Computed values

* Rb2CuAuBr6 (rubidium copper gold bromide) in C2/m: HSEsol computed energy band gap 1.29 eV